PtSnO4 (space group C2/m) | r2SCAN+rVV10 | electron m* (∥ b): 1.7 mₑ | effective mass of electrons at an angle of 5° to the crystallographic c axis: 3.3 mₑ | electron mass in a direction 5° away from the perpendicular to the b–c plane: 12 mₑ
BaSrIr2N2 (space group P-4m2) | r2SCAN | bulk modulus B: 116 GPa